compound & symmetry & case & functional & remark & result \\
\hline
AlN (wurtzite), Lu content 16.7% of cation sites & - & (0001) film at 0% biaxial strain, one quasi-random Al40Lu8N48 cell & DFT-LDA & not checked against measurements & ε⊥(0) relative to c at fixed strain 8.92; static dielectric constant along c at fixed strain 11.11 \\
AlN (wurtzite), Sb content 33.3% of cation sites & - & stress-free, one quasi-random Al32Sb16N48 cell & DFT (PBEsol) & the same calculation in r2SCAN+rVV10 missed its lab check; the gap is narrow, which makes responses unsure & high-frequency dielectric constant perpendicular to the c axis 11.64; optical dielectric constant along the c-axis 9.99 \\
methylated amorphous SiO₂ as a model for SiOCH, with 2.8 Si–CH₃ nm⁻² and 1.4 OH nm⁻² & - & reaction [C4H10O3P]* + Ru(tmm)(CO)3 → [C4H10O3P]Ru(tmm)(CO)2* + CO (Ru(tmm)(CO)3 = tricarbonyl(trimethylenemethane)ruthenium) at a full inhibitor layer of butylphosphonic acid (bound by BuPO3H2 + OH* → PC4H10O3* + H2O; 0.7 per nm²), 1.45 nm² cell & HSE06-D3(BJ)//r2SCAN+rVV10 & not checked against measurements; one patch of a glass that a learned potential made; the slab may have a lower form & reaction energy before product desorption, relative to the separated reactants 0.92 eV; reaction energy between isolated reactants and isolated products 1.00 eV \\
the gas-phase abstraction Ir(acac)(cod) + H → Ir(cyclo[CH2CH2CHCHCH2CHCHCH])(acac) + H2 & - & acac: acetylacetonate, cod: 1,5-cyclooctadiene & ωB97X-D3(BJ) & - & reaction entropy change ΔS at 298 K and a pressure of 1 bar 31.8 J/(mol K); ΔZPE_rxn -11.0 kJ/mol \\
rutile TiO₂ with 2 Al_Ti and 1 V_O per 16-f.u. cell & - & lowest arrangement found, (100) film at +1% biaxial strain, space group P1, the ideal rutile cell's axes & DFT (PBEsol) & not checked against measurements; the rutile cell can't hold a distortion that may lower it; the cell is polar, so this may be a frozen ferroelectric's response; undoped rutile TiO2 comes out much too soft; includes local shifts around the defects & P_ionic from formal oxidation states 13.7 μC cm⁻² \\
bare Ru(0001) surface relative to amorphous Ta₂O₅ with 4.7 OH nm⁻² & - & initial uptake of bis(ethylcyclopentadienyl)ruthenium after the inhibitor butylphosphonic acid (100 Pa; a full layer wherever it stays), precursor at 10 Pa & transition-state theory on optB88-vdW//r2SCAN+rVV10 (no better than guessing on published processes) & r2SCAN+rVV10 missed its lab check on sticking probabilities; first steps on ideal surfaces, not a film's selectivity; one patch of a glass that a learned potential made; the slab has a lower form; this approach missed its lab check on selectivity; uptake on Ru(0001) may be too low; uptake on Ta2O5 may be too low & log10(R_Ru(0001)/R_Ta₂O₅) for uptake at 150 °C -15.8; log10(R_Ru(0001)/R_Ta₂O₅) for uptake at 250 °C -12.6 \\
initially clean β-Si₃N₄(10-10) surface with 2 N replaced by 3 O at each of 6.0 sites per nm² & - & reaction 2 N(surface) + 3/2 O2(g) → 3 O(surface) + N2(g), 1.32 nm² cell & r2SCAN+rVV10 & not checked against measurements; the slab may be too thin & average reaction energy from zero to this coverage -10.98 eV \\
amorphous InGaZnO4 & - & O atom (bonded to 3 In and 1 Ga; 2.58 Å from the defect) at an O vacancy (charge +2; the missing O was bonded to 3 In and 1 Zn; nearest metals In at 2.2 Å, Zn at 2.3 Å, In at 2.4 Å, In at 2.6 Å and Ga at 3.1 Å) & r2SCAN meta-GGA & such values missed their lab check; a learned potential made the glass & electric quadrupole coupling constant C_Q of the O-17 nucleus -0.77 MHz; asymmetry ηQ of the quadrupole coupling tensor 0.79 \\
reaction Zn(C2H5)(acac)* → Zn(acac)* + C2H5* on Cu(111) & - & acac: acetylacetonate & harmonic transition-state theory on RPBE//rev-vdW-DF2 & - & log10 of the site-normalized backward rate constant in s⁻¹ at unit coverages, 300 °C 10.6; log10 of the probability of reaction per surface impingement from the gas at 300 °C -10.3 \\
hydroxylated wurtzite ZnO(0001) (5.6 bridging OH/nm²) & - & surface O atom (bonded to H and Zn, and to Zn of the adsorbate; donating an H bond to O; 0.5 Å above the adsorbate-free surface's top heavy atom) beside the adsorbed product of the step O-ZnEt* + H2O → O-Zn(OH)* + C2H6 (earlier: ZnEt2 binds at O-H and loses Et as C2H6), coverage 0.92 per nm² & r2SCAN on r2SCAN+rVV10 geometries & the slab has an unscreened polarization field; the product may have lower forms & net Bader charge of the oxygen atom in the ground state -1.31 e; final-state Bader charge of O, including the core-hole charge -0.86 e \\
gaseous ZrOBr2 & - & name: dibromooxozirconium & ωB97M-V//ωB97X-D3(BJ) & - & Zr-centred 4d character of the orbital holding the additional electron in the structurally relaxed anion 65 %; Zr-centred 5s character of the orbital holding the additional electron in the structurally relaxed anion 31 %; r.m.s. radius of the attached electron's orbital in the geometry-optimised anion 1.8 angstrom \\
reaction CH₂CH₂CCCHCHC* + O* → CHCH₂CCCHCHC* + OH* on the Ir(211) surface & - & - & r2SCAN+rVV10//rev-vdW-DF2 & the same calculation in rev-vdW-DF2 missed its lab check & activation barrier with respect to the separately adsorbed reactants 1.53 eV \\
α-aluminum oxide & - & Pb substitutional on Al & r2SCAN with HSE06 band edges & spin-orbit coupling matters here, and is left out; the host's gap may be too narrow; this method missed its lab check & ε(0/+) − Ev 4.11 eV; Ec − ε(0/+) 4.00 eV; ε(−/0) − Ev 4.42 eV; Ec − ε(−/0) 3.69 eV \\
sodium thallide (NaTl) & Cmcm & r2SCAN structure, axes c < b < a & r2SCAN+SOC & - & G/A (ballistic) across (001) 0.325 ×10¹⁵ S/m²; G/A (ballistic) across (100) 0.170 ×10¹⁵ S/m²; G/A (ballistic) across (010) 0.329 ×10¹⁵ S/m²; G/A (ballistic) across (110) 0.286 ×10¹⁵ S/m²; G/A (ballistic) across (101) 0.307 ×10¹⁵ S/m²; G/A (ballistic) across (011) 0.316 ×10¹⁵ S/m² \\
indium gallium oxide (amorphous, 1 In per 2 Ga) & - & O atom (neighbours Ga at 1.87 Å (which has 4 O), Ga at 1.91 Å (4 O), Ga at 1.98 Å (4 O); H at 2.28 Å; 2.28 Å from the defect) at interstitial H (charge 0; as H on metal; nearest metals Ga at 2.1 Å, Ga at 2.5 Å, In at 2.5 Å, Ga at 2.6 Å and Ga at 3.1 Å) & HSE06 on r2SCAN geometries & a learned potential made the glass; this form is never the stable one in HSE06 & ¹⁷O isotropic hyperfine coupling constant -33.5 MHz; ¹⁷O hyperfine coupling Axx (smallest-magnitude principal value) -21.3 MHz; intermediate-magnitude principal value of the ¹⁷O hyperfine tensor -21.6 MHz; ¹⁷O hyperfine tensor eigenvalue of greatest magnitude -57.5 MHz \\
Ru(Me-amd)2(CO) adsorbed on Ru(10-15) & - & Me-amd: N,N'-dimethylacetamidinate & optB88-vdW//rev-vdW-DF2 & the same calculation in rev-vdW-DF2 missed its lab check; some starts fell apart, so it may be short-lived & formation energy (reference states: Ru(s), CH₄(g), NH₃(g), H₂O(g), H₂(g)) 5.46 eV \\
V_O + 2 H near the a-Al₂O₃/a-InGa₃Zn₂O₈ interface & - & 4.9 Å into the amorphous InGa3Zn2O8 from interface 1 & r2SCAN meta-GGA & one site in one model; the passivant doesn't stay bonded at the defect; this method missed its lab check & O-H bond length, charge state +4 0.999 angstrom; harmonic ν(O-H) at charge state +4 3042 cm^-1; anharmonic O–H stretching frequency, charge state +4 2665 cm^-1; harmonic O-D stretch wavenumber at charge state +4 2214 cm^-1; anharmonic O-D stretch wavenumber at charge state +4 2019 cm^-1 \\
bare (110) face of tungsten & - & tetrakis(dimethylamido)molybdenum adsorbed on a full inhibitor layer of butanethiol (bound by BuSH → C4H9* + S* + ½ H2; 2.7 per nm²), 1.48 nm² cell & transition-state theory on r2SCAN+rVV10 & not checked against measurements; with estimated vibrations & Arrhenius desorption activation energy of the intact molecule at 250 °C 0.86 eV; log10 of the attempt frequency for molecular desorption in s⁻¹ at 250 °C 18.6; log10 k_des (k_des in s⁻¹) for desorption of the intact molecule at 150 °C 8.4; log10 k_des (k_des in s⁻¹) for desorption of the intact molecule at 250 °C 10.4; log10 k_des (k_des in s⁻¹) for desorption of the intact molecule at 350 °C 11.7 \\
OH⁻-mediated Ge–Sn bond scission in the GeSn model cluster Ge(OH)₃-SnH₃ in water & - & 3 further explicit waters, etchant at 1 mol/L, associative path & ωB97M-V/SMD//B3LYP-D4 & this method missed its lab check & relative Gibbs energy of the post-reaction complex (25 °C, separated reactants as zero) 14.3 kJ/mol \\
gaseous SnF4(NMe3) & - & name: tetrafluoro(trimethylamine)tin & ωB97M-V without VV10//ωB97X-D3(BJ) & - & dipole moment μ 7.44 D \\
tetragonal (P42/nmc) ZrO2 with Y on 6.25% of the cation sites and Nb on 6.25% of the cation sites & - & clamped to the polar phase's (001) plane at -2% biaxial strain, in its own lowest orientation, one quasi-random Zr28Y2Nb2O64 cell & DFT (PBEsol) & the same calculation in r2SCAN+rVV10 missed its lab check & energy referenced to the polar Pca21 film -0.8 meV per formula unit \\
CoSi & P213 & Ti on Si's site & LAK + defect scattering theory & not checked against measurements; only the initial slope, as a whole at.% may add far less & residual resistivity increase per at.% of defects, dilute limit 70.1 μΩ cm per at.% \\
Si0.5Ge0.5(100)-(2×1), with one H on each dimer atom & - & reaction Ge-H* + SiHCl3 → Ge-Cl* + SiH2Cl2, 1.22 nm² cell, gas at 10 Pa & transition-state theory on optB88-vdW//r2SCAN+rVV10 & r2SCAN+rVV10 missed its lab check on sticking probabilities; one random arrangement of the alloy & Ea(from adsorbed state, 250 °C) in the Arrhenius rate law 1.21 eV; log10 of the forward rate constant from the adsorbed state (s⁻¹) at 250 °C 0.7; log10 kr (reverse reaction, kr in s⁻¹) at 250 °C 1.8; log10 of the fraction of impinging molecules that react at 250 °C -12.2 \\
gallium(III) nitride (GaN) & - & interstitial N complexed with a B substitutional on Ga, charge 0, spin 1/2, about Cs symmetry, nucleus: N with 1 N at 1.35 Å and 3 Ga at 1.94 to 2.01 Å, 1.35 Å from the atom with the most spin & PBEsol on HSE06 geometries & - & a_iso(¹⁴N) 3.78 MHz; dipolar hyperfine coupling T of ¹⁴N (A∥ = A_iso + 2T) 12.0 MHz; ¹⁴N NQCC -2.64 MHz; site spin magnetisation (Voronoi-cell integration) 0.228 electrons \\